Simulation summary

orthorhombic titanium disilicide in Fddd, No. 70, W diffusion via vacancies, replacing titanium, with a titanium-site vacancy as its partner, axes labelled in order of increasing length a, b, c
functional: DFT (r2SCAN)
remark: not checked against measurements; activation energies built on it missed their lab check
migration barrier in all three dimensions: 5.58 eV
highest transition-state energy among the impurity hops, referenced to the ground-state impurity–vacancy complex: 5.58 eV

alpha-Al2O3 in R-3c, S migration by the interstitial mechanism, path: the lowest for long-range travel, charge -2
functional: hybrid DFT (HSE06)
remark: not checked against measurements
migration barrier Em: 2.32 eV

hexagonal niobium(III) nitride in P6̄m2, No. 187, Ru diffusion via vacancies, substitutional on the N site, paired with V_N
functional: HSE06 on r2SCAN geometries
remark: not checked against measurements; a lower path may be missing; a hybrid on so coarse a k-mesh is unreliable in a metal; activation energies built on it missed their lab check
migration barrier within the (001) plane: 3.80 eV

Cu adatom on Al/Cu-terminated D513 Cu2Al3(11-20), ideal, unreconstructed surface
functional: RPBE
remark: the same calculation in r2SCAN missed its lab check on pure metals' adatoms; this ideal face wouldn't be stable in equilibrium; the path runs obliquely to this direction
energy barrier to migration parallel to [001]: 1.37 eV
energy barrier to migration at right angles to [001]: 1.37 eV

Mo in Im-3m, Zr migration by the vacancy mechanism, path: the lowest for long-range travel, on Mo's site, paired with a vacancy of Mo
functional: DFT (r2SCAN)
migration barrier Em: 1.51 eV

Al in Fm-3m, V migration by the vacancy mechanism, path: the lowest for long-range travel, on Al's site, paired with a vacancy of Al
functional: RPBE
migration barrier Em: 1.67 eV

monoclinic gallia, migration of the He interstitial, path: the lowest for long-range travel along one line, charge 0
functional: DFT (PBEsol)
remark: not checked against measurements
migration barrier Em: 0.56 eV
activation volume for migration (positive when the barrier increases with pressure): 2.2 Å³
dE_m/dε for in-plane biaxial strain, (001) plane (ε > 0 in tension): -39 meV/%
dE_m/dε (uniaxial stress ∥ [100], tensile ε > 0): -17 meV/%

tetragonal dihafnium silicide in I4/mcm, No. 140, Hf_Si–V_Si defect complex
functional: DFT (r2SCAN)
remark: this method missed its lab check on diffusion in compounds; a lower path may exist
in-plane migration energy Em (⊥ c): 5.94 eV
basal-plane diffusion activation energy Q, E_f + Em, stoichiometric composition at 300 °C: 11.68 eV

the Ti adatom on Si/Ti-terminated Mn5Si3-type Ti5Si3(10-10), ideal cut, lowest-energy termination
functional: RPBE
remark: the same calculation in r2SCAN missed its lab check on pure metals' adatoms; uses lower magnetic states in which it wasn't relaxed
energy barrier to migration parallel to [001]: 0.54 eV
Q∥ (E_f + Em) for diffusion parallel to [001], stoichiometric crystal at 300 °C: 0.98 eV
energy barrier to migration at right angles to [001]: 1.08 eV
total activation energy of diffusion (E_form + E_mig), direction perpendicular to [001], stoichiometric crystal at 300 °C: 1.52 eV

cubic diamond (carbon), migration of the S interstitial, path: the lowest for long-range travel, charge 0
functional: hybrid DFT (HSE06)
migration barrier Em: 3.91 eV

cubic elemental tantalum in Im3̄m, No. 229, Na diffusion via vacancies, substitutional on the Ta site, paired with V_Ta
functional: optB86b-vdW on r2SCAN geometries
remark: not checked against measurements
migration barrier in all three dimensions: 0.85 eV
highest transition-state energy among the impurity hops, referenced to the ground-state impurity–vacancy complex: 0.17 eV
vacancy–solute binding energy, positive for attraction: 0.58 eV

atomic Si adsorbed on the Os/Si-terminated (110) facet of OsSi (structure type CsCl), ideal, unreconstructed surface
functional: DFT (PBEsol)
remark: the same calculation in r2SCAN missed its lab check on pure metals' adatoms; this ideal face wouldn't be stable in equilibrium
energy barrier to migration parallel to [001]: 0.67 eV
Q∥ (E_f + Em) for diffusion parallel to [001], stoichiometric crystal at 300 °C: 0.97 eV
energy barrier to migration at right angles to [001]: 0.40 eV
total activation energy of diffusion (E_form + E_mig), direction perpendicular to [001], stoichiometric crystal at 300 °C: 0.70 eV

fluorite-type CoSi2 in Fm-3m, Zn migration by the vacancy mechanism, path: the lowest for long-range travel, on Co's site, paired with a vacancy of Co
functional: DFT (r2SCAN)
remark: not checked against measurements
migration barrier Em: 3.01 eV
activation volume for migration (positive when the barrier increases with pressure): 6.7 Å³
strain derivative of the migration barrier for biaxial strain in the (001) plane (tensile positive), minimum over orientations: -111 meV/%
strain derivative of the migration barrier for biaxial strain in the (001) plane (tensile positive), maximum over orientations: -11 meV/%
lowest (signed) strain coefficient of the migration energy among orientations, under uniaxial tension along [100]: -54 meV/%
highest change in migration barrier per unit tensile strain over all orientations, uniaxial stress along [100]: 8 meV/%

cubic scandium trialuminide in Pm3̄m, No. 221, Na diffusion via vacancies, substitutional on the Al site, paired with V_Al
functional: DFT (r2SCAN)
remark: not checked against measurements; activation energies built on it missed their lab check
migration barrier in all three dimensions: 1.12 eV
highest transition-state energy among the impurity hops, referenced to the ground-state impurity–vacancy complex: 0.25 eV

cubic zirconium(III) nitride in Fm3̄m, No. 225, Ru diffusion via vacancies, substitutional on the N site, paired with V_N
functional: optB86b-vdW on r2SCAN geometries
remark: not checked against measurements; activation energies built on it missed their lab check
migration barrier in all three dimensions: 3.11 eV
highest transition-state energy among the impurity hops, referenced to the ground-state impurity–vacancy complex: 1.81 eV

hexagonal zirconium boride in P6/mmm, No. 191, migration of the Ni interstitial
functional: RPBE on r2SCAN geometries
remark: not checked against measurements
migration barrier within the (001) plane: 1.79 eV
migration barrier in all three dimensions: 1.99 eV
E_int − E_min, with E_int for the true interstitial and E_min for the lowest-energy form, on a host site: 1.42 eV
activation energy for migration as a true interstitial, with no stop on a host atom's site: 0.37 eV

A-type lanthanum(III) oxide, migration of the B_La–Va_La pair, path: the lowest for long-range travel within one plane, charge -3
functional: hybrid DFT (HSE06)
remark: not checked against measurements
migration barrier Em: 1.57 eV

cubic tungsten mononitride in Pm3̄m, No. 221, migration of the Ag interstitial
functional: RPBE on r2SCAN geometries
remark: not checked against measurements
migration barrier in all three dimensions: 3.70 eV
solution energy at the highest saddle point, relative to bulk Ag: 8.73 eV
E_int − E_min, with E_int for the true interstitial and E_min for the lowest-energy form, on a host site: 0.81 eV
activation energy for migration as a true interstitial, with no stop on a host atom's site: 2.89 eV

diffusion of the Si self-interstitial along the coincidence interface of B20 CoSi(001) with two sheets of graphene, matched at 4:15 surface cells, rotated by 15°, graphene strained by 0.8% and -3%
functional: r2SCAN+rVV10
remark: the same calculation in r2SCAN missed its lab check; an idealized interface; the defect's lowest form includes an antisite, and might come apart; the host has moments that may be an artifact; not relaxed in its magnetic state; the interface was relaxed in a higher electronic state
[100] migration barrier: 1.31 eV
[010] migration barrier: 0.66 eV
lowest activation energy for migration along the boundary minus that in the bulk: -0.15 eV
migration barrier in the easiest direction minus the bulk's, plus the segregation energy: -5.09 eV

HfSi in Pnma, interstitial Hf
functional: DFT (PBEsol)
remark: the same calculation in r2SCAN missed its lab check on diffusion in compounds; its lowest form is Hf on Si's site plus Si interstitial; a lower path may exist
c-axis migration barrier: 1.63 eV
Q∥c (formation plus migration), stoichiometric crystal at 300 °C: 9.36 eV
migration barrier along the c axis relative to the lowest metastable state on the path: 0.29 eV

trigonal ditantalum carbide in P3̄m1, No. 164, Ni diffusion via vacancies, substitutional on the Ta site, paired with V_Ta
functional: HSE06 on r2SCAN geometries
remark: not checked against measurements; a hybrid on so coarse a k-mesh is unreliable in a metal; activation energies built on it missed their lab check
migration barrier within the (001) plane: 3.53 eV

the Si adatom on Si-terminated CsCl-type RuSi(210), ideal cut, lowest-energy termination
functional: DFT (PBEsol)
remark: the same calculation in r2SCAN missed its lab check on pure metals' adatoms; this ideal face wouldn't be stable in equilibrium
energy barrier to migration parallel to [001]: 0.91 eV
energy barrier to migration at right angles to [001]: 1.23 eV

cubic wolfram in Im3̄m, No. 229, migration of the Ag_W–Va_W pair, path: the lowest for long-range travel
functional: DFT (PBEsol)
migration barrier Em: 1.76 eV

cubic niobium(IV) carbide in Fm3̄m, No. 225, Va_Nb migration, matrix self-diffusion
functional: PBEsol on r2SCAN geometries
remark: not checked against measurements; the ideal crystal is unstable in this method; activation energies built on it missed their lab check
migration barrier in all three dimensions: 5.29 eV

orthorhombic dinickel silicide in Pnma, No. 62, vacant Si site (Va_Si)
functional: DFT (r2SCAN)
remark: this method missed its lab check on diffusion in compounds; a lower path may exist
migration energy along a: 2.21 eV
sum of defect formation energy and migration barrier along a, stoichiometric crystal at 300 °C: 3.18 eV
c-axis migration barrier: 2.45 eV
Q∥c (formation plus migration), stoichiometric crystal at 300 °C: 3.42 eV

atomic Ru adsorbed on the Al/Ru-terminated (103) facet of Ru₂Al₃ (structure type Os₂Al₃), ideal bulk truncation, energetically most favorable termination
functional: DFT (PBEsol)
remark: the same calculation in r2SCAN missed its lab check on pure metals' adatoms; a lower path may exist; uses lower magnetic states in which it wasn't relaxed
energy barrier to migration at right angles to [010]: 2.34 eV
total activation energy of diffusion (E_form + E_mig), direction perpendicular to [010], stoichiometric crystal at 300 °C: 3.42 eV

diffusion of the Mo vacancy along the (211) twin boundary in C11b MoSi2
functional: RPBE
remark: not checked against measurements
[12̄0] migration barrier: 2.99 eV
[215̄] migration barrier: 2.99 eV
lowest activation energy for migration along the boundary minus that in the bulk: -2.34 eV
migration barrier in the easiest direction minus the bulk's, plus the segregation energy: -2.93 eV

trigonal niobium subnitride in P3̄1m, No. 162, migration of the Si interstitial
functional: PBEsol on r2SCAN geometries
remark: not checked against measurements; a lower, disordered structure isn't counted
migration barrier within the (001) plane: 2.17 eV
migration barrier in all three dimensions: 2.95 eV
solution energy at the highest saddle point, relative to bulk Si: 5.43 eV
E_int − E_min, with E_int for the true interstitial and E_min for the lowest-energy form, on a host site: 0.40 eV
activation energy for migration as a true interstitial, with no stop on a host atom's site: 1.76 eV

the Zr vacancy on Si/Zr-terminated CrB-type ZrSi(001), ideal cut
functional: DFT (r2SCAN)
remark: this method missed its lab check on pure metals' adatoms; uses lower magnetic states in which it wasn't relaxed; this ideal face wouldn't be stable in equilibrium
energy barrier to migration parallel to [100]: 2.31 eV
Q∥ (E_f + Em) for diffusion parallel to [100], stoichiometric crystal at 300 °C: 2.95 eV

orthorhombic Al₂Ti in Cmmm, No. 65, Al interstitial (Alᵢ), in the setting with a < b
functional: RPBE
remark: the same calculation in r2SCAN missed its lab check on diffusion in compounds
migration energy along a: 0.05 eV
sum of defect formation energy and migration barrier along a, stoichiometric crystal at 300 °C: 3.66 eV
migration barrier along b: 1.70 eV
Qb (formation plus migration), stoichiometric composition at 300 °C: 5.30 eV
c-axis migration barrier: 0.06 eV
Q∥c (formation plus migration), stoichiometric crystal at 300 °C: 3.66 eV

4H-carborundum in P6₃mc, No. 186, migration of the Ru interstitial, path: the lowest for long-range travel within one plane, charge 0
functional: hybrid DFT (HSE06)
remark: not checked against measurements
migration barrier Em: 1.76 eV

diffusion of the pair of substitutional Ge and a vacancy on Si sites along the Σ5 (310)[001] symmetric tilt grain boundary in diamond-cubic Si, charge 0
functional: DD-PBE0
remark: not checked against measurements
[13̄0] migration barrier: 2.33 eV